A P-for-C substitution (P<sub>C</sub>) in CV<sub>2</sub> in P-3m1, no. 164 (1 out of 9) was studied in optPBE-vdW, where its electronic density of states near the Fermi level (within about 0.4 eV) equals 0.672 states/eV per atom.

An Au-for-Sn substitution (Au<sub>Sn</sub>) in fluorite-type PtSn<sub>2</sub> (1 out of 16) was studied in r²SCAN (remark: doubtful), where its substitution energy E<sub>sub</sub> equals 0.27 eV.

Sb substituting for Ni in V3Ni in Pm-3n (1 in 8) was studied in r²SCAN, where its substitution energy E<sub>sub</sub> equals 0.46 eV.

The (001) facet of Mg<sub>6</sub>Pt<sub>5</sub>Ag in P2/m, no. 10 (thickness t = 20.5 Å) was studied in r2SCAN+D3(BJ), where its electron work function equals 4.27 eV.

A neutral Ti vacancy defect (Vac<sub>Ti</sub>) in Ti<sub>2</sub>RuRh in Fm-3m, no. 225 (vs. pure elements, 32 atoms/cell) was studied in HSE (remark: doubtful: it includes the strain energy of another functional's geometry), where its formation energy equals 1.79 eV.

A neutral Al-on-In antisite in InGa2AlAs4 in Pmm2 (32-atom cell, from the pure elements) was studied in SevenNet-0+D3(BJ) (machine-learned potential), where its formation energy equals -0.59 eV.

Within GGA-PBEsol, the (100) facet of TiTa<sub>2</sub>Ge<sub>2</sub> in P4/mbm, no. 127 (thickness t = 13.4 Å) is found to have an electron work function of 4.36 eV.

Within PBEsol+DMFT, Ta<sub>9</sub>Ni<sub>2</sub>S<sub>6</sub> in P-62m, no. 189 is found to have a max. long-lived d moment (PM state) of 0.067 Bohr magnetons and a largest instantaneous d-shell moment m<sub>inst</sub> of 1.091 Bohr magnetons.

The (100) facet of BaNi<sub>2</sub>SnSb in P4/nmm, no. 129 (thickness t = 4.5 Å) was studied in BEEF-vdW (remark: doubtful: it includes the strain energy of another functional's geometry), where its surface formation energy equals 0.65 J/m².

Within rMS-RPBEl, the (010) facet of Ba<sub>6</sub>PtAs<sub>2</sub> in C2/m, no. 12 (thickness t = 6.9 Å) is found to have an electron work function of 1.97 eV.

O substituting for N (next to 3 Mo and 3 Zr) in ZrMoN2 in Pnma (1 in 16) was studied in GGA-PBEsol, where its substitution energy E<sub>sub</sub> equals -1.15 eV.

The (100) facet of zirconium disulphide (ZrS<sub>2</sub>) in P2<sub>1</sub>/m, no. 11 (thickness t = 19.2 Å) was studied in HISS, where its electron affinity χ equals 4.60 eV.